Calculated properties

polar orthorhombic (Pca21) Hf0.5Zr0.5O2 with Al on 6.25% of the cation sites and compensating vacancies on 1.56% of the O sites (stress-free, one quasi-random Hf15Zr15Al2O63 cell) was studied in r2SCAN+rVV10, where its mean Bader charge of Al equals 2.59 e, its mean Bader charge of Hf equals 2.73 e, its mean Bader charge of Zr equals 2.69 e and its mean Bader charge of O equals -1.37 e.
Within r2SCAN + T-matrix and Boltzmann transport, As_{i} in BN [F-43m, cubic] (charge -1, no free-carrier scattering, 1e20 defects/cm³) (remark: this method missed its lab check on dopants that give free carriers; the defect's scattering is probably a little low) is found to have a reduction of the lattice thermal conductivity at 300 K of 68 % and an added thermal resistivity at 300 K of 2.7 m K/kW.
Within r2SCAN + Landauer transport, the Si-terminated fluorite CoSi2(111) / about 5 Å of melt-quenched TaN / Si-terminated fluorite CoSi2(111) junction (the lowest in energy of 3 small samples, listed from the bottom up, close-packed rows parallel, the two leads aligned) (remark: this method missed its lab check on sharp joins of pure metals; a learned potential made the glass; the film has reacted with the leads) is found to have a specific resistance of 3.87 fΩ m², a mean electron reflection probability of 76.1 % and a Landauer conductance per area of 0.1967 ×10¹⁵ S/m².
Within DFT (r2SCAN), a single interstitial Zn atom in a-Al3O3N (charge 0, mean over cells' lowest sites) (remark: this method missed its lab check; a learned potential made the glass) is found to have a distance from Zn to its nearest atom of 1.96 Å.
A full inhibitor layer of trimethoxy(propyl)silane (bound by Si(nPr)(OMe)3 + H* → SiC5H13O2* + CH4O) on amorphous TiO2 with 4.1 OH/nm² (1.46 nm² cell, 2.0 molecules per nm²) was studied in optB88-vdW//r2SCAN+rVV10 (remark: r2SCAN+rVV10 missed its lab check on layers' densities and losses; one patch of a glass that a learned potential made; sensitive to the site), where its mean reaction energy per molecule equals -1.06 eV and its reaction energy of putting back the most weakly held molecule equals -0.91 eV.
Within ωB97M-V/C-PCM//B3LYP-D4, water attack facilitated by H3PO4(aq) on the SiN_x model cluster Si(NH2)3-NHSi(OH)3 with rupture of the Si–N bond (3 further explicit waters, etchant at 1 mol/L, associative path) (remark: this method missed its lab check) is found to have a Gibbs energy of the fourth transition state relative to the separated reactants (Si-O forms, 25 °C) of -19.3 kJ/mol, a Gibbs energy of the fourth intermediate relative to the separated reactants (adduct, 25 °C) of -52.9 kJ/mol, a Gibbs energy of the fifth transition state relative to the separated reactants (2 H transfers, 25 °C) of -42.5 kJ/mol, a Gibbs energy of the fifth intermediate relative to the separated reactants (adduct, 25 °C) of -94.9 kJ/mol, a Gibbs energy of the sixth transition state relative to the separated reactants (Si-O breaks, 25 °C) of -16.8 kJ/mol and a Gibbs energy of the sixth intermediate relative to the separated reactants (adduct, 25 °C) of -50.3 kJ/mol.
Within scalar-relativistic Hartree-Fock, a free pair of neutral manganese and hafnium atoms (lowest electronic state found, spin-unrestricted) (remark: unlike r2SCAN's) is found to have a net number of unpaired spins (1.8 Å apart) of 3.
a free-standing (011)-oriented film of polar orthorhombic HfO2 (Pmn21, 8 cation layers thick) (indexed on a 3.4 × 5.1 × 3.8 Å cell, bare, faces named by its polarization as cut) was studied in r2SCAN+rVV10 (remark: not checked against measurements; the film left that phase as it relaxed, and what it became depends on the search; the phase may yet survive in DFT; a lower form may have been missed), where its effective coordination number in cation layer 1 (counted from the polarization's positive face) equals 5.8, its effective coordination number in cation layer 2 (counted from the polarization's positive face) equals 6.7, its effective coordination number in cation layer 3 (counted from the polarization's positive face) equals 6.7, its effective coordination number in cation layer 4 (counted from the polarization's positive face) equals 6.7, its effective coordination number in cation layer 5 (counted from the polarization's positive face) equals 6.7 and its effective coordination number in cation layer 6 (counted from the polarization's positive face) equals 6.7.
Interstitial N in wurtzite GaN [P63mc] (charge 0, Cs symmetry, local vibrational mode: the highest of 4, mainly a stretch of N-N) was studied in RPBE at r2SCAN's lattice, where its harmonic wavenumber equals 1245 cm-1.
Within r2SCAN+rVV10//rev-vdW-DF2, RhH(PF3)4 adsorbed on Rh(111) (remark: the same calculation in rev-vdW-DF2 missed its lab check on binding energies; an adsorbed state has a lower form, perhaps behind a barrier; the slab's lower magnetic state isn't used) is found to have a harmonic free energy of adsorption at 10 Pa (200 °C) of -0.67 eV, a harmonic free energy of adsorption at 10 Pa (300 °C) of -0.36 eV and a harmonic free energy of adsorption at 10 Pa (400 °C) of -0.04 eV.
P42/nmc-phase ZrO2 with 6.25% Al and 6.25% Y cation substitution, compensated by vacancies on 3.12% of the O sites (stress-free, one quasi-random Zr28Al2Y2O62 cell) was studied in r2SCAN+rVV10 (remark: this method missed its lab check; a more distorted form of the stress-free polar phase is lower), where its energy relative to the polar Pca21 phase equals -58.3 meV per formula unit.
Within ωB97M-V//ωB97X-D3(BJ), the gas-phase dissociative electron attachment e⁻ + ZnMe(iBu) → ZnMe⁻ + iBu (remark: not checked against measurements) is found to have a thermochemical threshold energy at 0 K of 2.19 eV.
polar orthorhombic (Pca21) ZrO2 with Sr on 3.12% of the cation sites and compensating vacancies on 1.56% of the O sites ((111) film at -3% biaxial strain, one quasi-random Zr31SrO63 cell, uniform polarization reversal with oxygen crossing the cation planes, through Pbcm) was studied in DFT (PBEsol) (remark: the same calculation in r2SCAN+rVV10 missed its lab check; real films switch at far lower fields), where its intrinsic coercive field from the path's steepest slope (forward) equals 13.2 MV/cm and its intrinsic coercive field from the path's steepest slope (backward) equals 16.7 MV/cm.
Within DFT-LDA, anatase TiO2 with 2 Y for Ti and 1 O vacancy in 16 formula units (lowest arrangement found, stress-free) (remark: the same calculation in r2SCAN+rVV10 missed its lab check; the rutile cell is partly reconstructed; the rutile cell can't hold a distortion that may lower it; the anatase cell is probably only metastable; these methods wrongly put other TiO2 phases below rutile) is found to have an energy relative to the rutile phase of -20.8 meV per formula unit.
Within ωB97M-V//PBE0-D3(BJ), the gas-phase reaction InH2(NMe2) → InH3 + MeN=CH2 (remark: not checked against measurements) is found to have an activation enthalpy at 298 K (one step) of 142.4 kJ/mol, a Gibbs energy of activation at 298 K and 1 bar (one step) of 142 kJ/mol, a Gibbs energy of activation at 500 K and 1 bar (one step) of 141 kJ/mol and a Gibbs energy of activation at 700 K and 1 bar (one step) of 141 kJ/mol.
SiGe (F-43m) at a substitutional In doping level of 8.7×10²⁰ cm⁻³ (Si-site dopant fraction x = 3.7%) (ordered alloy, periodic array of neutral dopants, at the undoped r2SCAN lattice, no spin-orbit coupling) was studied in DFT (r2SCAN) (remark: not checked against measurements), where its shift on doping of the lowest level into which the valence band edge splits equals -0.567 eV, its spectral weight of the lowest level into which the valence band edge splits equals 18 %, its shift on doping of the second-lowest level into which the valence band edge splits equals 0.244 eV and its spectral weight of the second-lowest level into which the valence band edge splits equals 80 %.